Computed values

We ran MACE-MPA-0 (machine-learned potential) on Sc2MgN (space group P6_3/mmc, #194) ((0001)-plane biaxial strain: -1.5%) and found that its volume is 17.5 Å³/atom.
We ran DFT (r2SCAN) on TiY3N (space group Pm-3m, #221) (remark: doubtful: two programs disagree under PBEsol) and found that its net magnetic moment is 0.79 μB/atom.
When Hf3S2Se2Te2 (space group P3m1) is calculated with TM, the density of states within about 0.2 eV of the Fermi level is 0.217 states/eV per atom.
When AlGaB2As4 (space group Imm2, #44) is calculated with TPSSh (remark: doubtful: it includes the strain energy of another functional's geometry), the energy relative to the Amm2 order is 30.90 meV/atom.
When BiInAu2 (space group P4/mmm, #123) is calculated with LAK, the density of states within about 0.2 eV of the Fermi level is 0.451 states/eV per atom and the mean Fermi velocity is 9.683 10⁵ m/s.
When In2Au4Ca (space group I4/mmm, #139) is calculated with hybrid DFT (HSE06), the volume is 20.8 Å³/atom.
When F (space group I4/m, #87) is calculated with HSE06+D3(BJ), the calculated band gap is 6.14 eV.
When CoPt4Fe5 (space group Pmmm, #47) is calculated with DFT (r2SCAN), the calculated band gap is 0.00 eV.